Compound & Case & Functional & Remark & Result \\
\hline
otherwise H-covered Si(110) & reaction Si2H6(g) → Si2H5* + H* (dissociative adsorption) at two bonded surface atoms (bare Ge and bare Ge), 1.25 nm² cell & transition-state theory on HSE06-D3(BJ)//r2SCAN+rVV10 with a ωB97M-V cluster correction & r2SCAN+rVV10 missed its lab check on barriers & log10 of the rate constant of crossing the barrier in s⁻¹ (from the adsorbed state, 800 °C) 8.4; log10 of the rate constant of crossing the barrier in s⁻¹ (from the adsorbed state, 1000 °C) 8.9 \\
amorphous SiO$_2$ with a surface OH concentration of 4.1 × 10¹⁴ cm⁻² & etch step (*O)2Si(OH)2 + H2O(g) + H2O(g) → (*O)Si(OH)3 + *OH + H2O(g) (H2O breaking the Si-O back bond, with a second H2O as the proton's relay; once the site has reacted with 1 H2O), initial d(Si-O) = 1.62, 1.63, 1.63, 1.64 Å at the reacting Si, 1.63 Å bond broken, cell area 1.45 nm² & transition-state theory on HSE06-D3(BJ)//r2SCAN+rVV10 with a CCSD(T) cluster correction & r2SCAN+rVV10 missed its lab check on barriers; a higher saddle may lie on the way; one patch of a glass that a learned potential made; one site of one small amorphous model; the surface is metastable, as it has a lower form & log10 of the rate constant of crossing the barrier in s⁻¹ (from the adsorbed state, 25 °C) -12.4; log10 of the rate constant of crossing the barrier in s⁻¹ (from the adsorbed state, 250 °C) -2.5; log10 of the rate constant of crossing the barrier in s⁻¹ (from the adsorbed state, 600 °C) 2.6 \\
β-Si3N4(0001) with 6.0 NH2 and 6.0 NH per nm² & etch step (*N)2(*NH)Si(CH3) + HF(g) + H2O(g) → (*N)2(*NH)SiF + CH4(g) + H2O(g) (HF replacing CH3, with H2O as the proton's relay), 1.50 nm² cell & transition-state theory on HSE06-D3(BJ)//r2SCAN+rVV10 with a ωB97M-V cluster correction & r2SCAN+rVV10 missed its lab check on barriers & log10 of the rate constant of crossing the barrier in s⁻¹ (from the adsorbed state, 25 °C) -23.4; log10 of the rate constant of crossing the barrier in s⁻¹ (from the adsorbed state, 250 °C) -8.1; log10 of the rate constant of crossing the barrier in s⁻¹ (from the adsorbed state, 600 °C) 0.1 \\
H-covered Si(110) surface, apart from the reacting sites & reaction SiH4(g) → SiH3* + H* (dissociative adsorption) at two bonded surface atoms (bare Si and bare Si), 1.25 nm² slab cell & transition-state theory on HSE06-D3(BJ)//r2SCAN+rVV10 with a ωB97M-V cluster correction & r2SCAN+rVV10 missed its lab check on barriers & log10 of the rate constant of crossing the barrier in s⁻¹ (from the adsorbed state, 800 °C) 9.7; log10 of the rate constant of crossing the barrier in s⁻¹ (from the adsorbed state, 1000 °C) 10.1 \\